LDA run on FeNi4Cu2 [C2/m] finished: net moment = 0.6 μB per atom
r²SCAN run on Fe2BC3 [Fmm2] finished: net moment = 0.9 μB per atom
PBEsol run on TmTlTe2 [R-3m] (remark: not the ground state) finished: net moment = 0.4 μB per atom
r²SCAN run on CrAl4 [I4/m], FM (remark: doubtful: it relaxed to a cell whose proportions differ from the given one's by over 8%) finished: net moment = 0.5 μB per atom
r²SCAN run on Fe3Ir2Ni5 [P3m1], on the lattice of Fe3Co2Ni5 finished: net moment = 1.2 μB per atom
LAK run on Pd3FePt4 [P4/mmm], in the unit cell of Mn3FePt4 finished: net moment = 0.8 μB per atom
rev-vdW-DF2 run on Ba2CoO2Cl2 [I4/mmm], in the unit cell of Sr2CoO2Cl2 finished: net moment = 0.3 μB per atom
r²SCAN run on ZrFePb2O6 [Fm-3m] finished: net moment = 0.3 μB per atom
PBEsol run on Sc2TiInO6 [R3] finished: net moment = 0.1 μB per atom
HSE06 run on Fe2Al [P-3m1] finished: net moment = 1.8 μB per atom
PBEsol run on Ru6Cd5P [Immm], under 10 GPa pressure finished: net moment = 0.0 μB per atom
BEEF-vdW run on Co2Ni3Pt5Cu6 [P1], ordered P1 structure with 59% unlike-atom pairs finished: net moment = 0.4 μB per atom
WC run on Fe2MnNi [Fm-3m] finished: net moment = 2.0 μB per atom
r²SCAN run on RbMgCrF6 [P312] finished: net moment = 0.3 μB per atom
HSE06 run on Ti4CrC2N3 [I4mm] (remark: not the ground state) finished: net moment = 0.3 μB per atom
r²SCAN run on Co3Pd2 [P4/mmm] finished: net moment = 1.3 μB per atom
r2SCAN+SOC run on Re4Fe2PtNi3 [P4mm] finished: net moment = 0.5 μB per atom
r²SCAN run on MnPbF6 [P-1], in the unit cell of MnSnF6 finished: net moment = 0.0 μB per atom
PBEsol+SOC run on FeRh4CuGa2 [P4/mmm] finished: net moment = 0.6 μB per atom
TPSS run on defect chalcopyrite MnGa2Se4, uniaxial strain ε = +1% along [001] finished: net moment = 0.7 μB per atom
revTPSS run on FePdP [P4/nmm] finished: net moment = 0.3 μB per atom
PBEsol run on Gd2S2Te [P-3m1], in the unit cell of Ac2S2Te finished: net moment = 2.8 μB per atom
HSE06 run on Nb4W2CoAl [R-3m] finished: net moment = 0.2 μB per atom
r²SCAN run on Mn2AgAl3 [P4/mmm] finished: net moment = 1.0 μB per atom
HSE12s run on MnGe [P6/mmm], AFM, alternating (0001) planes finished: net moment = 0.0 μB per atom [experimental value: MnGe (B20, P213): saturation moment per atom 0.95 μB (in a saturating field, 5 K, approximate; field-induced technical saturation above about 13 T, helimagnet, magnetization curves)]
PBEsol+SOC run on BaSrFeSbO6 [F-43m] finished: net moment = 0.5 μB per atom
rVV10 run on W2VS5Te [P3m1] finished: net moment = 0.1 μB per atom
LDA run on NaMoF6 [Fm-3m] finished: net moment = 0.1 μB per atom
HISS run on Co5Al3 [P3m1] finished: net moment = 1.2 μB per atom
PBEsol+SOC run on PtCo2PdNi4 [Pmmm], uniaxial strain ε = -1% along [100] finished: net moment = 0.9 μB per atom
LDA run on Mn2CoZn [F-43m] (remark: not the ground state; doubtful) finished: net moment = 0.3 μB per atom
BEEF-vdW run on Fe5Co2Ni [I4/mmm], +2% (001) biaxial strain finished: net moment = 2.2 μB per atom